{"compound": "Co5Fe4", "space_group": "I4/mmm", "method": "r²SCAN", "vt (polycrystal) [km/s]": 3.630, "θD from elastic constants [K]": 534.5}
{"compound": "AsHfSbZr", "space_group": "P3m1", "method": "PET-OMat-S (machine-learned potential)", "vt (polycrystal) [km/s]": 2.562, "θD from elastic constants [K]": 301.9}
{"compound": "CsGaSe2", "space_group": "C2/c", "method": "SOGGA", "vt (polycrystal) [km/s]": 1.255, "θD from elastic constants [K]": 130.1}
{"compound": "AgCuIn2S4", "space_group": "Ama2", "method": "MACE-MPA-0 (machine-learned potential)", "vt (polycrystal) [km/s]": 1.936, "θD from elastic constants [K]": 226.3}
{"compound": "CaMgP4Pb2", "space_group": "Aem2", "method": "MACE-MPA-0 (machine-learned potential)", "vt (polycrystal) [km/s]": 1.222, "θD from elastic constants [K]": 134.4}
{"compound": "Bi3FeLa2Rh4", "space_group": "P-4m2", "method": "GGA-PBEsol", "remark": "not the ground state", "vt (polycrystal) [km/s]": 1.721, "θD from elastic constants [K]": 208.2}
{"compound": "GdGePt3", "space_group": "P4mm", "method": "HSE", "vt (polycrystal) [km/s]": 2.007, "θD from elastic constants [K]": 251.7}
{"compound": "Al4B3P7", "space_group": "Imm2", "system": "cell parameters taken from Al4B3As7", "method": "r²SCAN", "vt (polycrystal) [km/s]": 5.353, "θD from elastic constants [K]": 657.7}
{"compound": "lanthanum chromite", "space_group": "Imma", "method": "GGA-PBEsol", "vt (polycrystal) [km/s]": 2.737, "θD from elastic constants [K]": 409.0}
{"compound": "GaSeTe", "space_group": "P1", "method": "GGA-PBEsol", "vt (polycrystal) [km/s]": 1.872, "θD from elastic constants [K]": 208.1}
{"compound": "AlCoNi", "space_group": "P3m1", "method": "GGA-PBEsol", "vt (polycrystal) [km/s]": 3.335, "θD from elastic constants [K]": 487.5}
{"compound": "Cd2MgY2Zn2", "space_group": "P-1", "system": "ordering with P-1 symmetry, 43% of pairs unlike", "method": "PET-OMat-S (machine-learned potential)", "vt (polycrystal) [km/s]": 1.839, "θD from elastic constants [K]": 217.4}
{"compound": "Au2PbSn3Sr3", "space_group": "P1", "system": "ordering with P1 symmetry, 50% of pairs unlike", "method": "PET-OMAD-S (machine-learned potential)", "vt (polycrystal) [km/s]": 1.637, "θD from elastic constants [K]": 178.7}
{"compound": "Al3Co3Si", "space_group": "R-3m", "method": "GGA-PBEsol", "vt (polycrystal) [km/s]": 4.166, "θD from elastic constants [K]": 597.4}
{"compound": "InGaAl5N7", "space_group": "R3m", "method": "GGA-PBEsol", "vt (polycrystal) [km/s]": 4.768, "θD from elastic constants [K]": 704.8}
{"compound": "BaSr3O3", "space_group": "Ima2", "method": "SevenNet-l3i5 (machine-learned potential)", "vt (polycrystal) [km/s]": 1.751, "θD from elastic constants [K]": 193.1}